{"compound": "orthorhombic CoMoNiSi6", "space_group": "Imm2, no. 44", "method": "DFT-PBEsol", "mean density of states in a window of roughly ±0.2 eV centred on EF [states/eV per atom]": 0.275}